{"formula": "Y2Ni2Cu3(100) surface", "sg": "No. 12", "case": "13.2-Å-thick slab", "xc": "DFT-LDA", "E_vac − E_F [eV]": 3.40}
{"formula": "FeCo3Ni2", "sg": "P3m1", "case": "(11-20) surface, 6.1 Å film", "xc": "r2SCAN meta-GGA", "E_vac − E_F [eV]": 4.28}
{"formula": "AuAg6Zn2(110) surface", "sg": "No. 12", "case": "11.4-Å-thick slab", "xc": "r2SCAN meta-GGA", "E_vac − E_F [eV]": 4.16}
{"formula": "CaSn4Se6", "case": "(100) film, roughly 9 angstroms thick, using the ordered phase's crystallographic axes", "xc": "HSEsol", "E_vac − E_F [eV]": 5.00}
{"formula": "La2Rh2Zn(001) surface", "sg": "No. 15", "case": "11.5-Å-thick slab", "xc": "r2SCAN meta-GGA", "E_vac − E_F [eV]": 3.41}
{"formula": "Pt2ZnGa2", "case": "(100) film, film thickness ~14 Å, plane indexed on the ordered lattice, Al replacing the outermost Ga atoms", "xc": "DFT (PBEsol)", "E_vac − E_F [eV]": 4.82}
{"formula": "NiWP2(10-10) surface", "sg": "No. 194", "case": "11.5-Å-thick slab", "xc": "DFT (PBEsol)", "E_vac − E_F [eV]": 5.06}
{"formula": "VCo2Si3(11-20) surface", "sg": "No. 160", "case": "3.7-Å-thick slab", "xc": "DFT-LDA", "E_vac − E_F [eV]": 4.80}
{"formula": "WRhNi6", "sg": "I4/mmm", "case": "(100) surface, 7.3 Å film", "xc": "HSE06 hybrid DFT", "remark": "doubtful", "E_vac − E_F [eV]": 4.60}
{"formula": "Ti2Al", "sg": "P63/mmc", "case": "(10-10) surface, 11.7 Å film", "xc": "HSE06 hybrid DFT", "E_vac − E_F [eV]": 3.97}
{"formula": "SrZn2(10-10) surface", "sg": "No. 194", "case": "10.0-Å-thick slab", "xc": "HSE06 hybrid DFT", "E_vac − E_F [eV]": 2.44}
{"formula": "PdAu2Al6(001) surface", "sg": "No. 71", "case": "6.3-Å-thick slab", "xc": "HSEsol+SOC", "E_vac − E_F [eV]": 4.60}
{"formula": "Ca6AgGa5", "sg": "Cmmm", "case": "(010) surface, 7.7 Å film", "xc": "DFT (PBEsol)", "E_vac − E_F [eV]": 3.46}
{"formula": "WV2O6(001) surface", "sg": "No. 136", "case": "4.3-Å-thick slab", "xc": "r2SCAN meta-GGA", "E_vac − E_F [eV]": 3.46}
{"formula": "OsRuP4(110) surface", "sg": "No. 10", "case": "12.6-Å-thick slab", "xc": "r2SCAN meta-GGA", "E_vac − E_F [eV]": 5.01}
{"formula": "Mg3YSc3", "case": "(0001) film, film thickness ~13 Å, plane indexed on the ordered lattice, Cd replacing the outermost Mg atoms", "xc": "HSE06 hybrid DFT", "remark": "doubtful: this k-mesh is coarse for a metal", "E_vac − E_F [eV]": 3.85}
{"formula": "Ru7Co", "sg": "P-6m2", "case": "(11-20) surface, 4.0 Å film", "xc": "DFT-LDA", "E_vac − E_F [eV]": 4.40}
{"formula": "TaNb5Ru6", "sg": "Immm", "case": "(001) surface, 12.6 Å film", "xc": "r2SCAN+SOC", "E_vac − E_F [eV]": 4.47}
{"formula": "VFeGa", "sg": "I4mm", "case": "(110) surface, 10.0 Å film", "xc": "DFT (PBEsol)", "E_vac − E_F [eV]": 4.74}
{"formula": "CoCu8(101) surface", "sg": "No. 139", "case": "9.7-Å-thick slab", "xc": "r2SCAN meta-GGA", "E_vac − E_F [eV]": 4.51}
{"formula": "La2RuPd(110) surface", "sg": "No. 225", "case": "7.5-Å-thick slab", "xc": "DFT (PBEsol)", "E_vac − E_F [eV]": 3.22}
{"formula": "V10Co(110) surface", "sg": "No. 12", "case": "7.7-Å-thick slab", "xc": "r2SCAN+rVV10", "E_vac − E_F [eV]": 4.13}
{"formula": "CaCu2In(001) surface", "sg": "No. 51", "case": "21.5-Å-thick slab", "xc": "r2SCAN meta-GGA", "E_vac − E_F [eV]": 3.48}
{"formula": "Fe3Co5(11-20) surface", "sg": "No. 156", "case": "6.1-Å-thick slab", "xc": "DFT (PBEsol)", "E_vac − E_F [eV]": 4.32}